{"formula": "orthorhombic CuIn2GeO6", "sg": "Pnma", "xc": "r2SCAN", "formation energy [eV/atom]": -1.48}
{"formula": "Ca2Fe3Si4", "sg": "Cmcm", "xc": "r2SCAN", "formation energy [eV/atom]": -0.36}
{"formula": "Ni2InAlO5", "sg": "P21", "xc": "HSE06", "formation energy [eV/atom]": -1.96}
{"formula": "tetragonal Zr3Ni4Bi4", "sg": "I-42m", "xc": "r2SCAN", "formation energy [eV/atom]": -0.44}
{"formula": "Cs4Ag2VPS8", "sg": "P1", "xc": "HSEsol", "formation energy [eV/atom]": -0.98}
{"formula": "BaYO(BO3)", "sg": "P-6", "xc": "r2SCAN", "formation energy [eV/atom]": -3.29}
{"formula": "rhombohedral Al4Ge3", "sg": "R-3m", "xc": "r2SCAN", "formation energy [eV/atom]": 0.08}
{"formula": "trigonal Zn2TeS", "sg": "P3", "xc": "r²SCAN+rVV10", "formation energy [eV/atom]": -0.70}
{"formula": "monoclinic Ni12OsTa7Te12", "sg": "P2/m", "xc": "r²SCAN+rVV10", "formation energy [eV/atom]": -0.36}
{"formula": "orthorhombic LuNbO3", "sg": "Pbcm", "xc": "r2SCAN", "formation energy [eV/atom]": -3.29}
{"formula": "Cu2Ru2O5", "sg": "C2", "xc": "r2SCAN", "formation energy [eV/atom]": -0.90}
{"formula": "CaMg4Te5", "sg": "I4/mmm", "xc": "r²SCAN+rVV10", "formation energy [eV/atom]": -1.16}